DFT results

Q: What does r²SCAN on HSE06 geometries give for Ta substituting for Si (Ta_Si) in zinc-blende Si0.5Ge0.5 (an ordered alloy, charge 0, spin 1/2, about D2d symmetry)?
A: The net spin magnetization summed over all Ge sites is 0.11 electrons, the net spin magnetization summed over all Si sites is 0.13 electrons and the net spin magnetization summed over all Ta sites is 0.76 electrons.

Q: What does r²SCAN on HSE06 geometries give for Ge on Zr's site next to Hf on Zr's site in monoclinic ZrO2 (P21/c) (charge +1, spin 1/2, about C1 symmetry)?
A: The net spin magnetization summed over all Ge sites is 0.00 electrons, the net spin magnetization summed over all Hf sites is -0.01 electrons, the net spin magnetization summed over all O sites is 1.04 electrons and the net spin magnetization summed over all Zr sites is -0.02 electrons.

Q: What does PBEsol on HSE06 geometries give for a substitutional W atom (W_Ge) in Ge (germanium) (at the measured lattice, charge 0, spin 1, about Td symmetry)?
A: The net spin magnetization summed over all Ge sites is 0.51 electrons and the net spin magnetization summed over all W sites is 1.49 electrons.

Task: estimate the HSE06 result for Y substituting for Ge (Y_Ge) in rutile germanium(IV) oxide (charge +1, spin 1, about C2v symmetry).
Answer: net spin magnetization summed over all Ge sites -0.04 electrons, net spin magnetization summed over all O sites 2.05 electrons and net spin magnetization summed over all Y sites -0.01 electrons

Q: What does DD-PBE0 on HSE06 geometries give for a substitutional Te atom adjacent to a substitutional Ge atom (Te_Si–Ge_Si) in Si (elemental silicon) (charge +1, spin 1/2, about C3v symmetry) (remark: probably depends on the cell's size; sensitive to the k-mesh)?
A: The net spin magnetization summed over all Ge sites is 0.08 electrons, the net spin magnetization summed over all Si sites is 0.90 electrons and the net spin magnetization summed over all Te sites is 0.02 electrons.